First-principles data

detailed balance with unit sticking on rev-vdW-DF2 gives CF₃CHCHC(CF₃)O adsorbed on θ-CuAl₂(101) (Al/Cu-terminated) (remark: this method missed its lab check on binding energies; the surface itself rearranges) a log10 of the desorption rate constant in s⁻¹ (200 °C) of -4.3, a log10 of the desorption rate constant in s⁻¹ (300 °C) of -0.3 and a log10 of the desorption rate constant in s⁻¹ (400 °C) of 2.6.
detailed balance with unit sticking on r2SCAN+rVV10//rev-vdW-DF2 predicts that Rh(cod)Cp adsorbed on Rh(100) (cod: 1,5-cyclooctadiene) (remark: the same calculation in rev-vdW-DF2 missed its lab check on binding energies) has a log10 of the desorption rate constant in s⁻¹ (200 °C) of -8.0, a log10 of the desorption rate constant in s⁻¹ (300 °C) of -3.6 and a log10 of the desorption rate constant in s⁻¹ (400 °C) of -0.5.